An In atom (bonded to 6 O; 3.52 Å from the defect) at interstitial H (charge +1; as a hydroxyl; nearest metals Zn at 2.4 Å, Zn at 2.5 Å, In at 2.6 Å, Ga at 2.6 Å and Ga at 2.8 Å) in In-Ga-Zn oxide (amorphous, 4:1:1 metal atomic ratio) was studied in HSE06 on r²SCAN geometries (remark: such values missed their lab check, which had only other elements; a learned potential made the glass), where its ¹¹⁵In NQCC (C_Q) equals -107 MHz. One impact of a neutral 25 eV Ar atom on bare Al₂O₃(0001) in the α phase (incident along the normal, aimed at a point 0.1 Å from the highest Al atom, on a line that passes 0.10 Å from Al at the top and 1.61 Å from O 0.1 Å below the top, slab at 0 K, depths below the host's highest atom, negative above it) was studied in r²SCAN molecular dynamics (remark: one trajectory, not a mean), where its projectile depth at 87.6 fs equals -2.20 angstrom, its projectile depth at 108.6 fs equals -2.82 angstrom, its projectile depth at 129.6 fs equals -3.45 angstrom, its projectile depth at 150.6 fs equals -4.07 angstrom and its projectile depth at 171.6 fs equals -4.69 angstrom. La,P-codoped polar orthorhombic Hf₀.₅Zr₀.₅O₂ (Pca2₁) with 3.12% La and 3.12% P on the cation sites (zero stress, single Hf₁₅Zr₁₅LaPO₆₄ SQS, single domain, axis 1 ∥ long axis, axis 3 ∥ P (fluorite reference)) was studied in r2SCAN (remark: not checked against measurements), where its C11 equals 314 GPa, its C22 equals 356 GPa, its C33 equals 356 GPa, its C23 equals 132 GPa, its C13 equals 105 GPa and its C12 equals 123 GPa. SiH3SiH2 adsorbed on Co/Si-terminated CoSi(100) precovered with 2.6 acac per nm² (1.56 nm² cell, acac: acetylacetonate) was studied in r²SCAN+rVV10//rev-vdW-DF2 (remark: the same calculation in rev-vdW-DF2 missed its lab check on clean surfaces; the slab's lower magnetic state isn't used; the clean surface's cell may differ in width), where its change in adsorption energy relative to the clean surface (positive = weaker binding) equals 1.90 eV. Within PBEsol, Y/W-codoped ZrO₂ in the antipolar Pbca phase, 6.25 cation% Y and 3.12 cation% W (relaxed lattice parameters and positions (zero stress), one Zr₂₉Y₂WO₆₄ SQS, no configurational averaging) (remark: not checked against measurements) is found to have a shortest axis of the pseudocubic unit cell of 5.034 angstrom, a b_pc (a_pc ≤ b_pc ≤ c_pc) of 5.083 angstrom and a length of the longest pseudocubic cell edge of 5.254 angstrom. The reaction Hf-O + H2 → Hf-H + H-O of one molecule with one Hf-O bond in non-crystalline HfAl₂O₅ (for a single typical 2.11 Å bond, target Hf 7-fold coordinated by O, leaving O attached to 2 Al and 1 Hf at 100° and 101° to the bond) was studied in transition-state theory on r²SCAN+rVV10 (remark: not checked against measurements; a learned potential made the glass; other bonds change too; the attacked bond doesn't fully break; no tunnelling or back reaction), where its log₁₀(k_0/s⁻¹) at 25 °C, with the zero-point term absorbed into the prefactor k_0 equals 12.8, its log₁₀(k_0/s⁻¹) at 400 °C, with the zero-point term absorbed into the prefactor k_0 equals 12.6 and its log₁₀(k_0/s⁻¹) at 900 °C, with the zero-point term absorbed into the prefactor k_0 equals 12.4. Within HISS, the N-vacancy pair (N_O–V_Zn) in ZnO (total magnetic moment 2 μB for q = -1 and 1 μB for q = -2) (remark: one charge is never the lowest (negative U); this method missed its lab check) is found to have an ε(−/2−) − E_v of 1.96 eV and an E_c − ε(−/2−) of 1.50 eV. Within r²SCAN ΔSCF on r²SCAN+rVV10 geometries, an N atom (in C6H14N; bonded to 2 C, and to Ge of the surface) of the adsorbed product of the step Ge-H* + SiH3(NiPr2) → Ge-NiPr2* + SiH4 on Ge(100)-(2×1), with one H on each dimer atom (coverage 0.78 per nm²) (remark: the product may have lower forms) is found to have a BE(N 1s) relative to E_vac of the surface prior to adsorption (single-line experimental calibration) of 402.05 eV. the reaction Al(N(CH3)2)2(iPr-amd)* → Al(N(CH3)2)2* + iPr-amd* on Al/Cu-terminated θ-CuAl2(101) (iPr-amd: N,N'-diisopropylacetamidinate) was studied in r²SCAN+rVV10//rev-vdW-DF2 (remark: the same calculation in rev-vdW-DF2 missed its lab check; the surface itself rearranges; DFT didn't follow the whole path), where its transition-state energy relative to the adsorbed reactant equals 1.57 eV and its transition-state energy relative to the gas-phase reactant equals -0.70 eV. monoclinic HfO₂ of space group P21/c doped with Al at a 3.12% cation-site fraction and H at a 1.56% anion-site fraction (relaxed lattice parameters and positions (zero stress), one Hf₃₁AlO₆₃H SQS, no configurational averaging) was studied in r²SCAN+rVV10 (remark: not checked against measurements), where its shortest axis of the pseudocubic unit cell equals 5.090 angstrom, its b_pc (a_pc ≤ b_pc ≤ c_pc) equals 5.164 angstrom and its length of the longest pseudocubic cell edge equals 5.273 angstrom. Within HSE06, N on the B site (N_B) in h-BN (total magnetic moment 0 μB for q = 0 and 1 μB for q = -1) (remark: a lower electronic state was found; the same atoms are lower as another defect; other motions may carry the capture; one vibration describes it poorly; from an extrapolated curve; such barriers missed their lab check, and real ones can be far lower) is found to have a Marcus hole-capture barrier, q = -1 of 1.01 eV. Within HSE06 on r²SCAN+rVV10 geometries, a free-standing (101) slab of polar orthorhombic (Pca21) ZrO₂ with 8 cation layers (polarization along c, NH substituted for O on both surfaces, 3 per surface per 37 Å² cell) (remark: not checked against measurements; includes the effect of the field from its faces' net charge; the bare film is only metastable; it may have no barrier to the lower form; only metastable) is found to have a total-energy change per substitution of NH for O on the bare film, with uptake of NH₃ and release of H₂O (negative when energetically favoured) of 0.876 eV. An O atom (bonded to 1 S at 1.62 Å and 2 Al at 1.81 to 1.95 Å; bonded to the added S; 3.8 Å into the amorphous Al2O3 from the interface) at an O vacancy with added S (charge +4; 5.3 Å into the amorphous Al2O3 from the interface) in a stack of amorphous Al2O3 on amorphous InGaZnO4 was studied in HSE06 ΔSCF (remark: atoms' shifts narrowly missed their lab check; one small model of the interface; includes a wider rearrangement of the stack; atoms move off their sites), where its ΔE_B(O 1s) relative to the same atom in the defect-free system equals 3.72 eV. N/Ti-terminated TiN(100): TiO(CH₃CH(CH₃)O)* -> TiO* + CH₃CH(CH₃)O* was studied in RPBE//rev-vdW-DF2, where its transition-state energy relative to the adsorbed reactant equals 1.83 eV. The band of the Hf-Cl stretch of Cl bonded to Hf (mixed with the motion of the slab's own bonds; one mode per cell) at the reacting site before the step O-HfCl3* + H2O → O-HfCl2(OH)* + HCl (earlier: HfCl4 binds at O-H and loses Cl as HCl) on amorphous InGaZnO4 with 6.9 OH per nm² (1.2 nm² cell) was studied in PBEsol (remark: not checked against measurements; one small patch, and a learned potential made the glass; other bonds also changed, which the equation doesn't show; less sure, as it couples to atoms that were held), where its out-of-plane IR intensity per cell equals 0.0 km/mol. Within rev-vdW-DF2, the reaction MoCp2Cl2* → Mo(cyclo[CCHCHCHCH])CpCl2* + H* on Mo(110) precovered with 1.7 (Cp) per nm² (A = 1.75 nm²) (remark: this method missed its lab check on clean surfaces' barriers; an adsorbed state may be short-lived; the barrier may be too low, as DFT didn't follow the whole path) is found to have a transition-state energy relative to the adsorbed reactant of 0.28 eV.